Crystal & Symmetry & System & Method & Remark & Result \\
\hline
a-SiO₂ (4.1 OH/nm²) & - & reaction MoCl5 → MoCl4* + Cl*, 1.45 nm² slab cell, gas phase at 10 Pa & transition-state theory on rev-vdW-DF2//r2SCAN+rVV10 & this method missed its lab check on sticking probabilities; one patch of a glass that a learned potential made; the slab has a lower form; with estimated vibrations & log10 of the site-normalised net rate (s⁻¹) at 150 °C, parallel reactions not considered -25.5; log10 of the site-normalised net rate (s⁻¹) at 250 °C, parallel reactions not considered -20.8; log10 of the site-normalised net rate (s⁻¹) at 350 °C, parallel reactions not considered -17.5; log10 of the site-normalised net rate (s⁻¹) at 450 °C, parallel reactions not considered -15.2 \\
S + Kr system (two neutral atoms in free space) & - & lowest-lying state found, rV(r)/(Z_1Z_2) in atomic units & scalar-relativistic r2SCAN & not checked against measurements & φ(r = 1.8 Å) 0.000802; φ(r = 2 Å) 0.000425; φ(r = 2.2 Å) 0.000310; φ(r = 2.4 Å) 0.000273; φ(r = 2.6 Å) 0.000139; φ(r = 2.8 Å) 6.54e-05 \\
Ru & P6₃/mmc, hexagonal & P trapped at a vacancy, exposed to P2 gas at 1 bar, equilibrium vacancy population, compound formation suppressed & PBEsol on rescaled r2SCAN geometries & not checked against measurements; beyond the dilute limit, so only a formal value & log₁₀ ceq (dissolved P atoms per host atom, T = 100 °C) 9.8; log₁₀ ceq (dissolved P atoms per host atom, T = 400 °C) 3.9; log₁₀ ceq (dissolved P atoms per host atom, T = 800 °C) 1.3 \\
amorphous oxide with a metal composition of In:Ga:Zn = 2:2:1 & - & O atom (bonded to 3 In; 2.58 Å from the defect) at interstitial H (charge -1; as H on metal; nearest metals Zn at 1.9 Å, In at 1.9 Å, In at 2.1 Å, In at 3.2 Å and In at 3.3 Å) & HSE06 on r2SCAN geometries & such values missed their lab check; a learned potential made the glass; usually not the lowest form at this charge & ¹⁷O quadrupole coupling constant (C_Q) 2.94 MHz \\
InGaZnO₄ (amorphous, quench rate = 3 K/ps) & - & O atom (bonded to 2 In and 1 Ga at 1.83 to 2.12 Å), sample 7, generated by quenching, no defect introduced & r2SCAN with semicore states & such values missed their lab check; a learned potential made the glass & ¹⁷O quadrupole coupling constant (C_Q) 5.26 MHz \\
aqueous conversion of [TiO(C6H4O2)(OH)2]²⁻ (distorted square pyramidal, singlet, ligand bound by 2 phenolic O) to [Ti(C6H4O2)(OH)4]²⁻ (octahedral, singlet, ligand bound by 2 phenolic O) & - & balanced by liquid water; ligand, in any protonation state: catecholate & PBE0-D3(BJ)/SMD//B3LYP-D4 with no outer waters & not checked against measurements & standard Gibbs free energy change at 25 °C 15.7 kJ/mol \\
W & Im3̄m, cubic & randomly placed Al atoms on W sites, 12.0 defects per 100 lattice sites & LDA on PBEsol geometries & - & density of states at the Fermi level 0.49 states/(eV atom) \\
gaseous CrMe⁺ & - & quintet, cation of: methylchromium & ωB97X-D3(BJ) & - & net Hirshfeld charge on the Cr atom 1.02 e; Hirshfeld charge of the methyl ligand -0.02 e; Cr Hirshfeld spin population 4.14; Hirshfeld-partitioned spin population of the methyl fragment -0.14 \\
splitting of chemisorbed WO₂ into adsorbed WO and an oxygen adatom on Si-terminated WSi₂(112) with the tetragonal structure & - & - & r2SCAN+rVV10//rev-vdW-DF2 & the same calculation in rev-vdW-DF2 missed its lab check; the surface itself rearranges & forward barrier Ea,fwd, referenced to the adsorbed reactant 1.59 eV \\
the 180° domain wall on (10-10) in wurtzite Zn0.917Be0.083O & - & the zigzag inversion boundary IDB*, one random arrangement of 216 sites & r2SCAN on r2SCAN+rVV10 geometries & not checked against measurements & domain-wall energy 171 mJ/m²; average domain wall migration barrier per unit area for a one-step advance of a flat wall 246 mJ/m² \\
bare Cu2O(111) & - & ordered monolayer of the amine C10H6F17N (R-NH2 → RNH2*, R = 1H,1H,2H,2H-perfluorodecyl), 1.61 molecules per nm², 1 per cell & rev-vdW-DF2 & not checked against measurements; a non-stoichiometric surface may be more stable; includes a rearrangement of the surface; the reference surface relaxed to a lower form & grafting energy per molecule from the vapour onto the ungrafted surface (favourable when negative) -2.39 eV; monolayer formation energy per unit area from the uncoated surface and the gas (negative if favourable) -3.9 eV/nm² \\
diamond cubic Si & Fd-3m & C on Si's site next to interstitial Cr, charge 0, spin 2, about Cs symmetry, nucleus: Si with 3 Si at 2.31 to 2.36 Å and 1 Cr at 2.39 Å, 2.39 Å from the atom with the most spin & r2SCAN on HSE06 geometries & the isotropic part lacks core polarization & Fermi-contact hyperfine coupling a for silicon-29 35.2 MHz; ²⁹Si anisotropic HFCC A_aniso (A∥ = A_iso + 2A_aniso) 3.72 MHz \\
Cu & Fm-3m & under a constant hydrostatic pressure of 8 GPa, in tension along [100], other stresses relaxed, stress and strain counted from the hydrostatic state & DFT (r2SCAN) & past the first instability in r2SCAN & lowest vibrational frequency of a small supercell strained 10% in tension (rigid translations removed, imaginary shown as negative) 2.30 THz; lowest vibrational frequency of a small supercell strained 12.5% in tension (rigid translations removed, imaginary shown as negative) 1.82 THz; lowest vibrational frequency of a small supercell strained 20% in tension (rigid translations removed, imaginary shown as negative) -1.15 THz; lowest vibrational frequency of a small supercell strained 32.5% in tension (rigid translations removed, imaginary shown as negative) -2.76 THz \\
4H-CSi & - & calcium atom occupying a silicon lattice site, quasicubic silicon position in the 4H lattice, net charge +1, 3 unpaired e⁻, defect conc. 1 x 10^20 cm^-3, free-carrier scattering not included & r2SCAN + T-matrix and Boltzmann transport & this method missed its lab check on dopants that give free carriers; leaves out scattering by the defect's spin or reorientation & mean phonon-defect scattering rate τ⁻¹ at 2 THz from the mass perturbation VM alone 0.013 ns⁻¹; mean phonon-defect scattering rate τ⁻¹ at 3 THz from the mass perturbation VM alone 0.074 ns⁻¹; mean phonon-defect scattering rate τ⁻¹ at 4 THz from the mass perturbation VM alone 0.27 ns⁻¹; mean phonon-defect scattering rate τ⁻¹ at 6 THz from the mass perturbation VM alone 2.1 ns⁻¹; mean phonon-defect scattering rate τ⁻¹ at 8 THz from the mass perturbation VM alone 17 ns⁻¹; mean phonon-defect scattering rate τ⁻¹ at 12 THz from the mass perturbation VM alone 20 ns⁻¹ \\
amorphous In-Zn oxide (In:Zn = 1:3) & - & O atom (bonded to 1 In and 3 Zn; to 4 Zn without the defect; 3.60 Å from the defect) at an O vacancy (charge +2; the missing O was bonded to 1 In and 3 Zn; nearest metals In at 2.1 Å, Zn at 2.3 Å, Zn at 2.7 Å, Zn at 3.1 Å and Zn at 3.2 Å) & DFT (r2SCAN) & not checked against measurements; a learned potential made the glass; without the cell's charged background, about 0.2 eV higher per unit of positive charge; with the core hole its sign may differ & initial-state O 1s binding energy relative to the average for oxygen in the defect-free film 0.44 eV; initial-state O 1s core-level binding energy shift relative to the same atom in the defect-free structure -0.21 eV \\
vacancy-compensated Fe-doped Pca2₁ HfO₂, Fe on 6.25% of cation sites and vacancies on 1.56% of O sites & - & stress-free, Hf₃₀Fe₂O₆₃ SQS supercell, one configuration & DFT-LDA & not checked against measurements & ε∞ (mean) 5.36 \\
non-crystalline Ga₂O₃ & - & O atom (neighbours Ga at 1.90 Å (which has 4 O), Ga at 1.91 Å (4 O), Ga at 2.00 Å (5 O); 2.62 Å from the defect) at an O vacancy (charge +1; the missing O was bonded to 3 Ga; nearest metals Ga at 1.8 Å, Ga at 1.8 Å, Ga at 1.9 Å, Ga at 3.4 Å and Ga at 3.5 Å) & DFT (r2SCAN) & not checked against measurements; a learned potential made the glass; this form is never the stable one in HSE06 & ¹⁷O isotropic hyperfine coupling constant -73.0 MHz; principal ¹⁷O hyperfine coupling constant of smallest magnitude -59.0 MHz; intermediate-magnitude ¹⁷O A-tensor principal component -60.0 MHz; largest-magnitude principal value of the ¹⁷O hyperfine tensor -100 MHz \\
gas-phase reaction Cr(CO)5 → Cr(CO)4 + CO & - & - & PBE0-D3(BJ) & this method missed its lab check & bond dissociation enthalpy (BDE) at 298 K 173.8 kJ/mol; entropy of reaction, ΔS_rxn (T = 298 K, P = 1 bar) 159 J/(mol K) \\
Si0.5Ge0.5(100)-(2×1), with one H on each dimer atom & - & reaction Si-H* + SiH3(NiPr2) → Si-SiH3* + HNiPr2 (ligand exchange on a hydrogen-ended surface), 1.22 nm² cell & rev-vdW-DF2//r2SCAN+rVV10 & not checked against measurements; a higher saddle may lie on the way; one random arrangement of the alloy & Ea from the adsorbed state 0.86 eV; apparent activation energy (TS relative to the separated reactants) 0.41 eV; reverse activation energy from an intermediate 0.70 eV; max(Ej − Ei) over all states i and later states j of the reaction path, including the desorbed state 0.86 eV \\
bare noncrystalline HfO₂ & - & tetrakis(dimethylamido)hafnium adsorbed, 1.19 nm² of surface per supercell & rev-vdW-DF2//r2SCAN+rVV10 & this method missed its lab check on desorption; one patch of a glass that a learned potential made; the adsorbed molecule has a nearly broken bond & ΔE_ads for the molecularly adsorbed state (negative = stable) -3.29 eV \\
gas-phase electron-impact dissociative ionization e + GaFBr → GaBr⁺ + F + 2e & - & - & PBE0-D3(BJ)//ωB97X-D3(BJ) & not checked against measurements & thermochemical threshold at 0 K 12.63 eV \\
La on Zr's site in a stack of monoclinic ZrO2(010) between TiN(001) electrodes with 5.5 more O per nm² & - & 2.8 Å from the electrode's outer plane at interface 1, at a site bonded to 7 O, 9.2×10¹³ per cm² & LAK & one site in one model & defect-to-electrode electron transfer (Bader charge analysis) -0.23; charge state of the La atom by Bader charge partitioning 2.18 e \\
the reaction Cu(vtms)* → Cu* + vtms* on Al-terminated θ-CuAl2(001) & - & vtms: vinyltrimethylsilane, SiC5H12 & optB88-vdW//rev-vdW-DF2 & this method puts whole depositions too far uphill; the surface itself rearranges & reaction energy at infinite separation of the adsorbed species -0.30 eV \\
Rh(acac)(cod) adsorbed on Rh(111) precovered with 10.2 Si per nm² & - & 1.57 nm² cell, acac: acetylacetonate, cod: 1,5-cyclooctadiene & rev-vdW-DF2 & this method missed its lab check on clean surfaces; a bond is so stretched that an adsorbate may be little more than its pieces; an adsorbed state may be short-lived & energy of adsorption (negative = exothermic) -3.68 eV \\
substitutional Ru on the Rh site at the Σ3 (112)[11̄0] symmetric tilt grain boundary of CsCl-type RhAl & - & site of lowest segregation energy, one solute atom per 0.87 nm² & DFT (r2SCAN) & - & minimum Ru-Al distance from the solute 2.55 Å; minimum Ru-Rh distance from the solute 2.97 Å; Bader charge of the Ru solute -2.37 e; volume of the Voronoi polyhedron around the Ru solute 13.1 Å³ \\
In-Ga-O in the amorphous phase (In:Ga at. ratio 2:1) & - & O atom (neighbours Ga at 1.81 Å (which has 3 O), Ga at 2.08 Å (5 O), In at 2.28 Å (6 O), In at 2.62 Å (6 O); 2.88 Å from the defect) at an O vacancy (charge +1; the missing O was bonded to 2 In and 1 Ga; nearest metals Ga at 1.8 Å, In at 2.2 Å, In at 2.6 Å, In at 3.2 Å and In at 3.4 Å) & DFT (r2SCAN) & a learned potential made the glass; it may ionize in a larger cell; this form is never the stable one in HSE06 & spin-up minus spin-down s-electron count in the atomic PAW sphere 0.004 electrons; p component of the local spin magnetization in the PAW sphere 0.051 electrons \\
AlRu & Pm3̄m, cubic & tensile axis ∥ [111], all other σij = 0 & DFT (r2SCAN) & run without spin, though a magnetic state lies lower at the highest stress & lowest vibrational frequency of a small supercell strained 10% in tension (rigid translations removed, imaginary shown as negative) 2.59 THz; lowest vibrational frequency of a small supercell strained 12.5% in tension (rigid translations removed, imaginary shown as negative) 1.86 THz \\
Lu + W system (two neutral atoms in free space) & - & lowest-lying electronic state obtained & scalar-relativistic r2SCAN & - & HOMO level at 1.5 Å separation -3.16 eV; HOMO level at 1.6 Å separation -2.88 eV; HOMO level at 1.8 Å separation -3.77 eV; HOMO level at 2 Å separation -3.66 eV; HOMO level at 2.2 Å separation -3.36 eV \\
a-Si₃N₄ with 4.3 NH₂/nm² and 4.3 NH/nm² & - & MoCl5 adsorbed on a full inhibitor layer of dichlorodimethylsilane (bound by SiMe2Cl2 + H* → SiC2H6Cl* + HCl; 2.6 per nm²), 1.16 nm² of surface per supercell & optB88-vdW//r2SCAN+rVV10 & not checked against measurements; its electronic state is in doubt; one patch of a glass that a learned potential made; the slab has a lower form & ΔE_ads for the molecularly adsorbed state (negative = stable) -0.78 eV \\
amorphous Ta36Al24N40 & - & melt-quenched & r2SCAN on PBEsol geometries & a learned potential made the glass & density of states at the Fermi level 0.30 states/(eV atom) \\
Xe + Hf system (two neutral atoms in free space) & - & lowest-lying state found, rV(r)/(Z_1Z_2) in atomic units & scalar-relativistic r2SCAN & not checked against measurements & φ(r = 0.4 Å) 0.0599; φ(r = 0.45 Å) 0.0464; φ(r = 0.5 Å) 0.0367; φ(r = 0.6 Å) 0.0241; φ(r = 0.7 Å) 0.0160; φ(r = 0.8 Å) 0.0109 \\
the (314) twin boundary in C11b MoSi2 & - & - & DFT (r2SCAN) & not checked against measurements & work of separation (W_sep) 2.91 J/m2 \\